Computed values

gaseous Zn(OH)(hfac) (name: (hexafluoroacetylacetonato)(hydroxo)zinc) was studied in G0W0@ωB97X-D3(BJ)//ωB97X-D3(BJ) (remark: not checked against measurements), where its binding energy of occupied level 26, counted from the highest, with levels of like energy grouped equals 24.3 eV, its binding energy of occupied level 27, counted from the highest, with levels of like energy grouped equals 25.2 eV, its binding energy of occupied level 28, counted from the highest, with levels of like energy grouped equals 26.2 eV, its binding energy of occupied level 29, counted from the highest, with levels of like energy grouped equals 29.7 eV, its binding energy of occupied level 30, counted from the highest, with levels of like energy grouped equals 33.4 eV and its binding energy of occupied level 31, counted from the highest, with levels of like energy grouped equals 38.7 eV.
gaseous ZnF(acac) (name: (acetylacetonato)fluorozinc) was studied in G0W0@ωB97X-D3(BJ)//ωB97X-D3(BJ) (remark: not checked against measurements), where its binding energy of occupied level 26, counted from the highest, with levels of like energy grouped equals 33.5 eV.